Calculated properties

With SCAN, we obtain for FeCoNi (I4mm, no. 107) a D(E) averaged from about 0.2 eV below to about 0.2 eV above E<sub>F</sub> of 0.813 states/eV per atom, an avg. Fermi velocity v<sub>F</sub> of 3.438 10⁵ m/s, a spin polarization near the Fermi level of -65.01 % and a maximum site-projected spin moment of 2.781 μ_B.
With DFT-PBEsol, we obtain for Hf<sub>7</sub>NbN<sub>8</sub> (C2/m, no. 12) a D(E) averaged from about 0.4 eV below to about 0.4 eV above E<sub>F</sub> of 0.320 states/eV per atom.
In the lab, Nb2O5 (phase not stated) shows a formation enthalpy of -455.2 kcal/mol, or -2.82 eV/atom (298 K, combustion calorimetry). Calculations on Nb2O5 (I4/mmm) with revTPSS (remark: doubtful: it includes the strain energy of another functional's geometry) yield an E<sub>form</sub> of -2.47 eV/atom.
Calculations on Ti<sub>2</sub>CS<sub>2</sub> (I4/mmm, no. 139) ((001)-plane biaxial strain: -0.5%) with optB88-vdW yield a calculated E<sub>g</sub> of 0.00 eV.
Experiment gives AuCd3 (Cu3P type, P63cm) a density of 10.88 g/cm³ (X-ray density, X-ray diffraction). Calculations on AuCd<sub>3</sub> (Pm-3m, no. 221) with DFT-PBEsol yield a density of 11.57 g/cm3, a mean nearest-neighbour (NN) spacing of 3.004 angstrom, an a of 4.248 angstrom and an avg. NN distance at the Cd site (12 neighbors) of 3.004 angstrom.
With DFT-PBEsol, we obtain for CoPdGe2 (P21) an E<sub>form</sub> of -0.27 eV/atom.
Calculations on KScSTe (R3m, no. 160) with DFT-HSE06 yield a calculated E<sub>g</sub> of 1.56 eV.
Calculations on a sheet of SnGeBi4Te8 (+1% uniaxial strain along a shortest lattice vector) with DFT-PBEsol yield an in-plane transverse strain of -0.243 %.